Simulation summary

ordered Sc$_{0.5}$Ga$_{0.25}$Al$_{0.25}$N (R3m, rhombohedral), under an applied pressure of 9 GPa by PBE => volumetric change -3.881 %